Computed values

Crystal & Space group & Case & Functional & Mean surface energy [J/m²] & Mean tensile surface stress averaged over directions [N/m] \\
\hline
CuMnCr$_4$Se$_8$ & F$\bar{4}$3m & (311) slab, Se (out of 3 Se) termination above Cr, 3 Se and Se and, on the other side, 2 Se (out of 3 Se) termination above Se & r2SCAN meta-GGA & 0.70 & 0.4 \\
CoBe$_5$ & F$\bar{4}$3m & (110) slab, CoBe$_3$ termination above 2 Be and, on the other side, 2 Be termination above CoBe$_3$ & r2SCAN meta-GGA & 2.40 & 1.0 \\